Calculated properties

antipolar orthorhombic Hf0.5Zr0.5O2 (Pbca) with 3.12% of the cations replaced by Ta and 1.56% of the anions by N, no applied stress, one SQS realization with cell contents Zr16Hf15TaO63N
functional: DFT-PBEsol
remark: not checked against measurements
smallest of the three pseudocubic lattice parameters: 5.003 Å
intermediate-length cell edge in the pseudocubic setting: 5.058 Å
pseudocubic long-axis length: 5.229 Å

clean GaN(10-10) surface, reacted MeOH (split into CH3O (on Ga) and H (on N)), surface concentration Γ = 1.01 nm⁻²
functional: r2SCAN on r2SCAN+rVV10 geometries
remark: other products may be lower
vacuum level (VL) shift due to the adsorbate, referenced to the adsorbate-free surface: 0.15 eV

amorphous In2O3, In atom (bonded to 5 O; 3.03 Å from the defect) at an O vacancy (charge 0; the missing O was bonded to 4 In; nearest metals In at 1.8 Å, In at 2.2 Å, In at 2.9 Å, In at 3.0 Å and In at 3.1 Å)
functional: DFT-r2SCAN
remark: not checked against measurements; a learned potential made the glass; it may ionize in a larger cell; includes a lasting rearrangement of the glass; with the core hole its sign may differ
initial-state indium 1s core-electron binding energy minus its mean value in the film without defects: 0.53 eV
defect-induced initial-state shift in the In 1s binding energy of the same atom: 0.23 eV

α-cristobalite SiO2(101) with 4.9 single silanols per nm², reaction O-Mo(NMe2)3* + H2O → O-Mo(NMe2)2(OH)* + HNMe2 (co-reactant's ligand exchange; following O-H* + Mo(NMe2)4 → O-Mo(NMe2)3* + HNMe2; the grafted Mo is bonded to one O of the surface), 1.63 nm² cell
functional: r2SCAN+rVV10
d(Mo–O) at the TS (bond formed): 2.43 Å
d(H–O) at the TS (bond formed): 1.62 Å
d(H–N) at the TS (bond formed): 1.45 Å
R(O-H) in the transition-state geometry, shorter of the two bonds broken: 1.00 Å
TS bond length of the longer of the two O–H bonds that are cleaved: 1.10 Å
transition-state interatomic distance of the Mo–N bond broken in the reaction: 2.07 Å

Si3N4/Si(001) heterostructure, interface no. 1
functional: TASK
remark: one small model of the interface; the same calculation in HSE06 missed its lab check
hole barrier from Si into amorphous Si3N4 (VBM of Si minus VBM of amorphous Si3N4): 1.40 eV
ΔEC = EC(a-Si3N4) − EC(Si): 2.11 eV

single Rh atom adsorbed at an A-type, square-microfaceted step of Ru(0001)
functional: DFT-PBEsol
nearest-neighbor Ru distance at the step foot: 2.51 Å
QTAIM charge at the foot of the step: -0.19 e
magnitude of the Hirshfeld spin moment at the step's foot: 0.00 μB

InGaZnO4 (space group P2/m), Fe on Ga's site, Ga and Zn ordered in rows, charge +1, spin 2, about Cs symmetry, nucleus: O with 1 Fe at 1.83 Å and 2 Zn at 2.00 Å, 1.83 Å from the atom with the most spin
functional: DD-PBE0 on HSE06 geometries
remark: the sign means little, as η is near 1
e²qQ/h for ¹⁷O: -3.87 MHz

wurtzite AlN (space group P63mc), interstitial As, charge -1, no free-carrier scattering, 1e20 defects/cm³
functional: HSE06 (partly with r2SCAN force constants) + T-matrix and Boltzmann transport
remark: the same calculation in r2SCAN missed its lab check on dopants that give free carriers; the defect's scattering is probably a little low; rough, as a distortion around the defect is nearly unstable
⟨τph-def⁻¹⟩ at 2 THz (IFC perturbation only): 22 ns⁻¹
⟨τph-def⁻¹⟩ at 3 THz (IFC perturbation only): 310 ns⁻¹
⟨τph-def⁻¹⟩ at 4 THz (IFC perturbation only): 77 ns⁻¹
⟨τph-def⁻¹⟩ at 6 THz (IFC perturbation only): 210 ns⁻¹
⟨τph-def⁻¹⟩ at 8 THz (IFC perturbation only): 190 ns⁻¹
⟨τph-def⁻¹⟩ at 12 THz (IFC perturbation only): 190 ns⁻¹

ZnO, Er_{Zn}
functional: DFT-HSE06
nearest-neighbour Er–O distance, charge state +1: 2.11 Å
displacement of Er from the lattice site in charge state +1: 0.05 Å

single Cu adatom on Cu(100) with 25% of the surface-layer atoms replaced by Ti
functional: RPBE
remark: the same calculation in r2SCAN+rVV10 missed its lab check on metal adatoms; the added element's arrangement is assumed
energy change on adsorbing an isolated atom on the surface (negative if bound): -2.743 eV

a-In–Ga–Zn–O with cation ratio In:Ga:Zn = 2:2:1, O atom (bonded to 2 In and 1 Zn at 1.98 to 2.06 Å), melt-quench model no. 2, without defects
functional: r2SCAN with semicore states
remark: such values missed their lab check; a learned potential made the glass
¹⁷O NMR quadrupolar coupling parameter C_Q: 5.25 MHz

gas-phase reaction WO2(OiPr)2 → WO2(OiPr) + OiPr
functional: PBE0-D3(BJ)
d_reactant(W-O), leaving ligand: 1.854 Å
sum of Wiberg-Mayer bond orders to the leaving ligand: 0.92
relaxed stretching force constant of the bond being broken: 453 N/m
Bader charge of the leaving ligand in the reactant: -0.52 e
electronic bond dissociation energy without fragment relaxation: 477 kJ mol⁻¹

a-In–Ga–Zn–O with cation ratio In:Ga:Zn = 4:2:3, O atom (bonded to 2 In and 2 Zn; 2.67 Å from the defect) at an O vacancy holding one H (charge -1; as H on metal; the missing O was bonded to 2 In and 2 Zn; nearest metals In at 2.1 Å, Zn at 2.2 Å, Zn at 2.3 Å, In at 2.4 Å and In at 2.8 Å)
functional: LAK on r2SCAN geometries
remark: such values missed their lab check; a learned potential made the glass; it may ionize in a larger cell; metals trap two of the electrons, and in HSE06 such forms are almost never as stable as charge +1
¹⁷O NMR quadrupolar coupling parameter C_Q: 2.68 MHz

beta-Ga2O3, Fe_{Ga}, gallium site having 6 oxygen neighbours, mean distance 2.00 Å, excess of spin-up over spin-down worth 4 μB at charge +1 and 5 μB at charge 0
functional: DD-r2SCAN + one-dimensional multiphonon theory with HSE06 coupling
remark: the spin is unsure; the carrier changes its orbital on the way; the host also self-traps holes; from an extrapolated curve; such values missed their lab check badly, and real capture can be far faster
hole trapping cross-section at 300 K, direct multiphonon mechanism, trap charge 0 before capture: 2.9e-15 cm²

the third transition state in the aqueous cleavage of the Si-N bond of Si(NH2)2(OH)-NHSiH3 (a cluster model of silicon nitride) by H3PO4 with H3O⁺, 3 further explicit waters, etchant at 1 mol/L, its parts already together, associative path; at this point: H transfer
functional: ωB97M-V/SMD//B3LYP-D4
Wiberg bond order between the central Si and the leaving N: 0.47
IAO charge on the central Si atom: 1.81 e
net atomic charge of the leaving N from IAO population analysis: -0.94 e

conversion of adsorbed CH2CHC(O)CHCC and adsorbed oxygen into adsorbed CHCHC(O)CHCC and adsorbed OH on Rh(211)
functional: harmonic transition-state theory on RPBE//rev-vdW-DF2
log10 of the forward rate constant in site⁻¹ s⁻¹ at 200 °C and unit coverages: -2.0
log10 of the forward rate constant in site⁻¹ s⁻¹ at 300 °C and unit coverages: 0.6
log10 of the forward rate constant in site⁻¹ s⁻¹ at 400 °C and unit coverages: 2.4
log10(k_rev/s⁻¹) at 300 °C, per site at unit coverages: 0.3